- amorphous HfO2 with 6.7 OH/nm², trimethylindium adsorbed on a full inhibitor layer of (dimethylamino)trimethylsilane (bound by SiMe3(NMe2) + H* → SiC3H9* + C2H7N; 2.5 per nm²), less one molecule per cell,, cell footprint 1.19 nm², gas pressure set to 10 Pa: transition-state theory on optB88-vdW//r2SCAN+rVV10 (remark: not checked against measurements; one patch of a glass that a learned potential made; with estimated vibrations) log10 of the equilibrium site occupancy (fraction of sites) by the intact molecule at 250 °C, neglecting reactions -4.2
- amorphous Si3N4 with 4.3 NH2 and 4.3 NH per nm², carrying the product of N-H* + Ru(acac)3 → N-Ru(acac)2* + Hacac, H2 adsorbed, simulation cell cross-section 2.33 nm²: transition-state theory on HSE06-D3(BJ)//r2SCAN+rVV10 (remark: not checked against measurements; one patch of a glass that a learned potential made; the slab has a lower form) molecular desorption activation energy from the local Arrhenius slope at 250 °C 0.01 eV, base-10 logarithm of the rate constant for desorption of the intact molecule in s⁻¹ at 150 °C 12.6, base-10 logarithm of the rate constant for desorption of the intact molecule in s⁻¹ at 250 °C 12.7, base-10 logarithm of the rate constant for desorption of the intact molecule in s⁻¹ at 350 °C 12.7, base-10 logarithm of the rate constant for desorption of the intact molecule in s⁻¹ at 450 °C 12.7